First-principles data

- Ga5C3N (P63mc): PET-OMat-S (machine-learned potential) average volume per atom 12.5 A^3/atom
- CaIn₂Si₂ (P4mm), +1% strain applied along the [001] axis: PBE+D3(BJ) density of states within about 0.2 eV of the Fermi energy 0.166 states/eV per atom, strain energy per atom 0.461 meV atom⁻¹, uniaxial stress (+ tensile, − compressive) 0.536 GPa